Simulation summary

## MoSe2, free-standing 2D crystal, +1.5% biaxial strain in its plane
DFT (PBE) results
mean NN distance: 2.554 Å
thickness t measured between outermost atomic centres: 3.308 Å
minimum first-shell distance around Mo: 2.554 Å
d_max from Mo to its first coordination shell: 2.554 Å